* antiperovskite Sr3SnO (Pm-3m), holes: HSE06+SOC maximum PF/τ at 300 K 2.2 ×10¹⁰ W/(m K² s), maximum PF/τ at 600 K 8.8 ×10¹⁰ W/(m K² s), maximum PF/τ at 900 K 19 ×10¹⁰ W/(m K² s)